First-principles data

When PtOF2 (space group Pca21) is calculated with r²SCAN+rVV10, the E_exf is 20.6 meV/Å², the layer exfoliation energy (ΔE_exf) is 31 meV atom⁻¹, the exfoliation energy E_exf referenced to a more stable stacking sequence is 21.0 meV/Å² and the monolayer IP is 9.30 eV.
We ran r2SCAN on the (100) surface of marcasite FeTe2 (space group Pnnm) (ending in half a plane of Fe over Te) and found that its E_surf is 1.18 J/m².
We ran r²SCAN with HSE06 band edges on a F_O center in Ba3Si2B6O16 (space group No. 2) (site 2i at 0.2 0.32 0.99, in the growth that favours it most) and found that its defect formation energy at the valence band maximum (q = +1) is -2.96 eV, its defect formation energy at the valence band maximum (q = 0) is 2.12 eV and its defect formation energy at the valence band maximum (q = -1) is 6.49 eV.
When a (100)-oriented Bi2AsS2 surface (space group No. 12) (outermost layer S, subsurface Bi and As) is calculated with r²SCAN+rVV10, the work function φ is 5.49 eV.
When a (11-1)-oriented Cu2B2SeS3 surface (space group No. 5) (outermost layer S, subsurface CuB, from the bulk band edges) is calculated with r2SCAN, the ionization potential is 5.16 eV.
We ran HSE06 on a (110)-oriented tetragonal spinel CuCr2O4 surface (outermost layer half a layer of Cu, subsurface 2 O, from the bulk band edges) and found that its ionization potential is 6.57 eV.
We ran r2SCAN on the (100) surface of Nb2(PO4)3 (space group C2/c) (ending in O over PO) and found that its shift of the outer O atoms toward the vacuum, relative to the slab midplane is -0.08 Å.
When β-Si3N4 is calculated with r²SCAN with HSE06 band edges (remark: only lower bounds), the p-type doping limit above the VBM is -0.98 eV and the n-type doping limit (E_CBM − EF) is 0.48 eV.
We ran r²SCAN+rVV10 on a (40-1)-oriented SrAs2O4 surface (space group No. 5) (outermost layer As, subsurface O, O, O, As, Sr, O and As, from the bulk band edges) and found that its ionization potential is 6.22 eV.
When a V_F center in Cs2LiAl3F12 (space group No. 166) (site 18h at 0.14 0.86 0.93) is calculated with r²SCAN with HSE06 band edges, the photoluminescence linewidth at 300 K for recombination of a valence-band hole with the defect in charge state 0 is 0.97 eV.
When a N_Se center in BaLaAuSeS2 (space group No. 63) is calculated with r²SCAN+rVV10 with HSE06 band edges, the charge-state transition level (1−/0) referenced to the VBM is 0.65 eV and the charge-state transition level (1−/0) under the CBM is 1.78 eV.
We ran r²SCAN+U on a (12-1)-oriented La3WO7 surface (space group No. 11) (outermost layer O, subsurface O and O, from the bulk band edges) and found that its ionization potential is 3.99 eV.
When F on O's site in Ca3MgO4 (space group Cmmm) (site 4i at 0 0.26 0) is calculated with HSE06 (remark: further charges may be stable), the charge-state transition level (0/1+) referenced to the VBM is 5.58 eV and the charge-state transition level (0/1+) under the CBM is 0.03 eV.
When Li on Zn's site in HgZnS2 (space group Cm) (site 2a at 0.75 0 0.24) is calculated with r²SCAN with HSE06 band edges (remark: further charges may be stable), the charge-state transition level (1−/1+) referenced to the VBM is 0.12 eV and the charge-state transition level (1−/1+) under the CBM is 1.40 eV.
We ran r²SCAN with HSE06 band edges on F on O's site in scheelite-type BaWO4 (space group I41/a) and found that its zero-phonon line energy E_ZPL for capture of a hole by the defect with charge 0 is 4.27 eV, its Franck–Condon shift for hole capture at charge 0 is 1.43 eV, its average phonon energy for hole capture in charge state 0 is 55 meV, its lower-bound Huang-Rhys factor for capture of a hole by the defect with charge 0 is 26.0, its ΔEb (classical, nonradiative hole capture, q = 0) is 1.41 eV and its PL band maximum ħω_max for radiative capture of a VBM hole in charge state 0 is 2.84 eV.
We ran r2SCAN on a (001)-oriented La2NiRhZn4 surface (space group No. 38) (outermost layer half a layer of La, subsurface La, 2 Zn and Rh) and found that its work function φ is 2.48 eV.
When Cd vacancy in CdZn4Se5 (space group I-4m2) (in the growth that favours it most) is calculated with r²SCAN with HSE06 band edges, the defect formation energy at the valence band maximum (q = +2) is 1.39 eV, the defect formation energy at the valence band maximum (q = +1) is 2.10 eV, the defect formation energy at the valence band maximum (q = 0) is 2.17 eV, the defect formation energy at the valence band maximum (q = -1) is 2.22 eV and the defect formation energy at the valence band maximum (q = -2) is 3.16 eV.
We ran r²SCAN+U on a neutral Zn vacancy in ZnV3O8 (space group Iba2) (Zn-rich) and found that its total moment difference (final − initial) is -4 Bohr magnetons.
We ran r2SCAN on a (10-11)-oriented RbScO2 surface (space group No. 166) (outermost layer half a layer of Rb, subsurface O) and found that its shift of the outer Rb atoms toward the vacuum, relative to the slab midplane is 1.12 Å.
We ran r²SCAN with HSE06 band edges on a N_O center in grossite (CaAl4O7) (site 8f at 0.19 0.44 0.08, in the growth that favours it most) and found that its defect formation energy at the valence band maximum (q = +3) is 1.43 eV, its defect formation energy at the valence band maximum (q = +2) is 0.66 eV, its defect formation energy at the valence band maximum (q = 0) is 2.27 eV and its defect formation energy at the valence band maximum (q = -1) is 4.64 eV.
When a (110)-oriented cubic Laves phase YCo2 surface (space group No. 227) (outermost layer YCo, subsurface Co and, on the other side, outermost layer Co, subsurface YCo) is calculated with r2SCAN, the average surface energy is 1.63 J/m² and the directionally averaged mean tensile surface stress f is 1.1 N/m.
We ran r2SCAN on a V_Zr^0 center in ZrMnSi2 (space group No. 71) (site 4i at 0 0 0.14, Zr-rich) and found that its energy of formation with atoms fixed at their unrelaxed positions is 4.29 eV and its total moment difference (final − initial) is 0.0 Bohr magnetons.
When a (0001)-oriented W3Se4S2 surface (space group No. 187) (outermost layer Se, subsurface W, Se and S, from the bulk band edges) is calculated with r²SCAN+rVV10, the electron affinity (EA) is 4.41 eV.
We ran r2SCAN on the (01-1) surface of AlVO4 (space group P-1) (ending in O over 2 O) and found that its E_surf is 0.61 J/m².